{"formula": "CrFe₃Zn₂O₈", "sg": "R-3m", "xc": "r²SCAN+U, with HSE06's ε∞", "static εr": 13.4}
{"formula": "Ni₃Fe₇", "sg": "C2/m", "case": "(40-1) facet", "xc": "r2SCAN meta-GGA", "γ_surf [J m⁻²]": 2.35}
{"formula": "GaIn₂BiS₆", "sg": "P2₁/m", "xc": "r²SCAN's bands fitted to HSE06's (with spin-orbit coupling)", "energy gap Eg of the band structure used, at the HSE06+SOC level [eV]": 2.33}
{"formula": "ZnY₅Te₄", "sg": "I4/m", "case": "(110) facet", "xc": "r2SCAN meta-GGA", "electron work function [eV]": 3.18}
{"formula": "InScS₃", "sg": "I4₁/amd", "xc": "r2SCAN meta-GGA", "r2SCAN-calculated ε_inf": 6.30}
{"formula": "defect chalcopyrite Ga₂HgS₄", "sg": "I-4", "xc": "r²SCAN, of the electrons alone, at long wavelengths", "optical anisotropy Δn": 0.062, "index of refraction": 2.462, "measured": "size of the birefringence 0.06 (defect chalcopyrite, approximate), refractive index 2.6112 (at 600.9 nm, in the basal plane, 298 K)"}
{"formula": "Y4Al2O9", "sg": "P21/c", "xc": "Boltzmann equation in r²SCAN", "relative coherence contribution to the lattice thermal conductivity at room temperature (BTE, r2SCAN) [%]": 32.28, "⟨Γ/ω⟩ (phonon BTE, r2SCAN, 300 K) [%]": 2.92}
{"formula": "Al₂Ga₂Mn₃", "sg": "I4/mmm", "xc": "time-dependent r²SCAN", "position of the main maximum of −Im(1/ε) in TD-DFT [eV]": 17.2}
{"formula": "ZrCuKSe₃", "sg": "Cmcm", "case": "(011) facet", "xc": "r2SCAN meta-GGA", "γ_surf [J m⁻²]": 0.39}
{"formula": "distorted infinite-layer FeCaO₂", "case": "start: r²SCAN", "xc": "spin-polarised G0W0 from r²SCAN (with r²SCAN+U's spin-orbit coupling added)", "r2SCAN+G0W0 band gap with SOC [eV]": 1.92, "conduction band edge spin splitting (r2SCAN+G0W0 with SOC) [eV]": 0.00, "position of the lowest empty d state relative to the CBM from r²SCAN-based G₀W₀ with spin-orbit coupling [eV]": 0.00}
{"formula": "α-AlLuB₄", "xc": "r2SCAN meta-GGA", "formation energy per atom [eV/atom]": -0.54}
{"formula": "Cd₅OS₄", "sg": "I-4m2", "xc": "r2SCAN meta-GGA", "formation energy per atom [eV/atom]": -0.85}
{"formula": "Sr7In3N2", "sg": "Cmmm", "case": "wavelength: 555, thickness: 200", "xc": "DFT (PBEsol)", "CIELAB b*": -1, "metric chroma (C*)": 2, "solar-weighted absorptance of a planar surface [%]": 55, "light transmittance τv of a layer of thickness 200 nm under daylight illumination [%]": 0.00, "spectral bandwidth of optical hyperbolicity [eV]": 0.20, "difference in reflectivity between polarization directions at a wavelength of 555 nm [points]": 19}
{"formula": "Mo₂PrSi₂C", "sg": "P4/mmm", "xc": "r2SCAN meta-GGA", "crystal density [g/cc]": 6.86, "decomposition energy ΔEd (compound minus competing phases) [meV/atom]": -3, "DOS at the Fermi level [per eV per atom]": 0.46}
{"formula": "Mg₂BN₂Br", "sg": "C2/c", "xc": "derived from AMSET without the carriers' screening of phonons (r²SCAN's bands fitted to HSE06's, with spin-orbit coupling), and from the phonons' Boltzmann equation (r²SCAN)", "maximum p-type thermoelectric figure of merit at 600 K (κL scaled from 300 K)": 0.055}
{"formula": "HgCd3S4", "sg": "P-43m", "xc": "DD-RSH-CAM with spin-orbit coupling", "computed band gap [eV]": 2.09}